Computed values

Gd₂Ni₃Si (space group P6₃/mmc, hexagonal), (101̄0) surface plane by r2SCAN meta-GGA -> surface formation energy 1.35 J/m²
LiSmW₂O₈ (space group P1̄, triclinic) by r2SCAN meta-GGA -> V/N 12.7 Å3/atom
Sc₆SeS₅ (space group C2/m, monoclinic) by r2SCAN meta-GGA -> B0 102 GPa
GaHf₂₇Zr₂₆N₅₄ (space group P1̄, triclinic) by r2SCAN meta-GGA -> net magnetization 0.00 Bohr magnetons per atom
Pb₁₅TaTe₂₄ (space group P1, triclinic) by r²SCANh -> V/N 36.3 Å3/atom
K₃TeF₇ (space group Cm, monoclinic) by G0W0@r²SCAN (with r²SCAN's spin-orbit coupling added) -> theoretical lowest direct G₀W₀ quasiparticle gap including SOC 7.76 eV, theoretical minimum direct gap minus fundamental gap from G0W0 with spin-orbit coupling 0.18 eV
PbGe(BO₃)₂ (space group R3̄, rhombohedral) by r2SCAN meta-GGA -> V/N 11.1 Å3/atom
Zr5C3N2 (space group R-3m) by r2SCAN meta-GGA -> enthalpy of formation -1.43 eV/atom
AcC₂ (space group I4/mmm, tetragonal) by r²SCAN+rVV10 -> shear modulus 39 GPa, elastic modulus (E) 102 GPa
CdTi₃N₂ (space group P6₃/mmc, hexagonal), (101̄2) surface plane by DFT-LDA -> electron work function 3.69 eV
Tl3Co(NO2)6 (space group Fm-3) by PBEsol with ACBN0's U's -> average p-shell U value of the most electronegative anion from the ACBN0 functional 4.6 eV
Nb₇Al₉ (space group P4/mmm, tetragonal) by r2SCAN meta-GGA -> V/N 16.5 Å3/atom
Ta₅Pd₂ (space group I4/mmm, tetragonal) by r2SCAN meta-GGA -> V/N 17.1 Å3/atom
rhombohedral MoS₂ by r²SCAN+D4 -> theoretical VBM–CBM gap 1.03 eV
body-centered cubic Nb by r2SCAN meta-GGA -> B0 176 GPa [measured: bulk modulus = 171 GPa (isothermal, diamond anvil cell XRD)]
CrHf₂O₆ (space group P1̄, triclinic) by r²SCAN+U -> shear modulus 118 GPa, elastic modulus (E) 302 GPa
Hf3Co2Zn3 (space group P-62m), (10-10) surface by the study of adsorption in HSE06+D4 (starting from r²SCAN's structures) -> O* adsorption energy ΔE_ads (hybrid DFT, HSE06+D4) -3.13 eV
NbSi (space group Cmcm, orthorhombic) by r2SCAN meta-GGA -> shear modulus 107 GPa, elastic modulus (E) 272 GPa
Rh3Pb2S2 (space group R-3m) by r2SCAN meta-GGA -> B0 96 GPa
Cr3Si-type Mo₃Si, (111) surface plane by r2SCAN meta-GGA -> surface formation energy 3.05 J/m²
Ba₂CuZn (space group P6₃/mmc, hexagonal), (0001) surface plane by r2SCAN meta-GGA (remark: on (0001), nearest to Ba) -> r2SCAN activation energy for H₂ dissociation from the gas phase 0.091 eV, r2SCAN transition-state energy for H₂ dissociation 0.09 eV
Rb₂AgIn₇ (space group P4mm, tetragonal), (201) surface plane by r2SCAN meta-GGA -> surface formation energy 0.47 J/m²
Ni₅GeO₄(BO₃)₂ (space group Pnma, orthorhombic) by r²SCAN+U -> theoretical VBM–CBM gap 3.43 eV
MgAgAs-type HfNiSn, temperature: 300, doping: 20 by a constant relaxation time in r²SCAN with spin-orbit coupling -> thermopower at 300 K for electron doping of 10²⁰ cm⁻³ within the constant scattering time approximation -168 μV/K, Seebeck coefficient at 300 K and a hole concentration of 10²⁰ cm⁻³ in the constant relaxation time approximation 194 μV/K
Sr₂Sn (space group Pnma, orthorhombic) by r²SCAN+rVV10 -> net magnetization 0.00 Bohr magnetons per atom
Hf₃Te₄ (space group C2/m, monoclinic) by r²SCAN+rVV10 -> V/N 26.2 Å3/atom
Zr₅GeSb₃ (space group P6₃/mcm, hexagonal) by r²SCAN+rVV10 -> V/N 21.0 Å3/atom
In2BiSe (space group P4/mmm), (111) surface by r²SCAN+rVV10 -> surface formation energy 0.46 J/m²
CuGeAsTe (space group Pmn2₁, orthorhombic), neutral vacant Te site, Te-rich regime by r²SCAN+rVV10 -> formation enthalpy 2.01 eV
fcc Cu, without spin polarization by r²SCAN+rVV10 -> enthalpy of formation 0.00 eV/atom
Pd₁₅PtBi₄ (space group P4/mmm, tetragonal) by r2SCAN meta-GGA -> shear modulus 43 GPa, elastic modulus (E) 119 GPa
3C-Ag, (111) surface plane by BEEF-vdW, on RPBE's structures -> O adsorption energy (BEEF-vdW) 1.94 eV, ΔE_OOH* (BEEF-vdW) 3.75 eV, BEEF-vdW adsorption energy difference E_ads(O) − E_ads(OOH) -1.81 eV